First-principles data

formula, space group, theory, net spin moment [μB per atom]
tetragonal Ce2Sb, "I4/mmm, No. 139", r²SCAN, 1.07
orthorhombic Rb2MgTe2, "Ibam, No. 72", r2SCAN+rVV10, 0.00
monoclinic ScSbS3, "P21/m, No. 11", HSE06+D3, 0.00
tetragonal Hf4Al5, "I4/mmm, No. 139", r²SCAN, 0.00